First-principles data

When Pb on Si's site in α-quartz SiO2 [P3221] (charge +1, spin 1/2, about C1 symmetry, nucleus: O with 1 Si at 1.70 Å and 1 Pb at 2.21 Å, with the most spin) is calculated with PBEsol on HSE06 geometries (remark: HSE06, which gave the structure, may spread the hole too far), the isotropic ¹⁷O hyperfine coupling a is -15.0 MHz, the axial ¹⁷O hyperfine coupling b (A∥ = a + 2b) is -70.5 MHz, the quadrupole coupling eQVzz/h of ¹⁷O is -4.59 MHz and the net spin on the atom (in its Voronoi cell) is 0.489 electrons.

We ran PBEsol on HSE06 geometries on a vacancy of Al in α-Al2O3 [R-3c] (charge +1, spin 1, about C1 symmetry, nucleus: O with 3 Al at 1.87 to 1.93 Å, with the most spin, mean of 2 alike) (remark: the state is in doubt) and found that its isotropic ¹⁷O hyperfine coupling a is -13.4 MHz, its axial ¹⁷O hyperfine coupling b (A∥ = a + 2b) is -45.3 MHz, its quadrupole coupling eQVzz/h of ¹⁷O is -8.64 MHz and its net spin on the atom (in its Voronoi cell) is 0.585 electrons.

We ran HSE06 hybrid DFT on the H_{i}–Al_{Hf} complex in monoclinic HfO2 [P21/c] (charge -1, spin 1/2, about C1 symmetry, nucleus: O with 4 Hf at 2.13 to 2.24 Å, 3.87 Å from the atom with the most spin) (remark: this charge is never the stable one) and found that its isotropic ¹⁷O hyperfine coupling a is -2.08 MHz, its axial ¹⁷O hyperfine coupling b (A∥ = a + 2b) is -3.66 MHz, its quadrupole coupling eQVzz/h of ¹⁷O is -0.90 MHz, its field-gradient asymmetry η is 0.05, its net spin on the atom (in its Voronoi cell) is 0.046 electrons and its net p spin on the atom (in its PAW sphere) is 0.011 electrons.